When GdErH2I4 (space group P-6m2) is calculated with r2SCAN+rVV10, the d_NN(Er–H) is 2.30 Å, the d_NN(Gd–H) is 2.30 Å, the d_NN(Er–I) is 3.10 Å and the d_NN(Gd–I) is 3.14 Å.